Within harmonic transition-state theory on RPBE//rev-vdW-DF2, AlH(CH3)2* → Al(CH3)2* + H* on the Al-terminated NiAl(100) surface is found to have a log₁₀ of the forward rate constant kf (s⁻¹) at 200 °C of 9.4, a log₁₀ of the forward rate constant kf (s⁻¹) at 300 °C of 10.1, a log₁₀ of the forward rate constant kf (s⁻¹) at 400 °C of 10.6, a common logarithm of the rate constant of the back reaction in s⁻¹ per site, at 300 °C and unit coverages of 8.1 and a log10 of the reactive sticking coefficient at 300 °C of 0.0. Within harmonic transition-state theory on optB88-vdW//rev-vdW-DF2, *CHCCH(O)CHCCH + *O → *CHCCHCH(O)CC + *OH on Rh(100) (remark: the same calculation in rev-vdW-DF2 missed its lab check on barriers) is found to have a log10 of the forward rate coefficient in s⁻¹ per surface site at 200 °C, for unit coverages of the reactants of -2.4, a log10 of the forward rate coefficient in s⁻¹ per surface site at 300 °C, for unit coverages of the reactants of 0.2, a log10 of the forward rate coefficient in s⁻¹ per surface site at 400 °C, for unit coverages of the reactants of 2.1 and a common logarithm of the rate constant of the back reaction in s⁻¹ per site, at 300 °C and unit coverages of 2.4.